ZrSnO3 (space group Amm2) was studied in DFT-HSE06, where its lowest photon energy hν with α ≥ 10 μm⁻¹ equals 3.678 eV, its reflectivity at 589 nm equals 15.76 %, its RI at 589 nm equals 2.317, its extinction coefficient κ (λ = 589 nm) equals 0.000, its RI at 193 nm equals 2.748 and its extinction coefficient κ (λ = 193 nm) equals 0.883. Within DFT-PBEsol, GaFeMnW (space group P4_222) (at 10 GPa) is found to have a V/N of 11.9 A^3/atom. Within PET-OMat-S (machine-learned potential), TiMo4In (space group F-43m) (on the lattice of TiFe4In) is found to have a bulk modulus of 468 GPa. MnAgNaH6 (space group F-43m) was studied in TASK (remark: doubtful), where its harmonic mean of the directional hole effective masses equals 0.698 m_e.